Computed values

When a film with its surfaces parallel to the (0001) planes of Hg3Li (~7 Å thick, outermost Hg replaced by Cu) is calculated with DFT-r2SCAN (remark: doubtful), the mean density of states in a window of roughly ±0.2 eV centred on EF is 0.300 states/eV per atom. We ran DFT-PBE on monoclinic N6Sc5Y (C2/m) and found that its calculated energy separation between the highest filled and lowest empty states is 0.028 eV. We ran PBE0@PBE on the (11-20) face of trigonal ordered Ga0.5Al0.5Sb (P3m1) (4.4 Å thick film) and found that its calculated direct band gap is 2.688 eV. When a neutral vacant Re site in rhombohedral Ag2Cl6Re (R-3) (supercell of 36 atoms) is calculated with rev-vdW-DF2, the total spin magnetic moment of the cell is 5 Bohr magnetons and the maximum site-projected spin moment is 1.417 Bohr magnetons.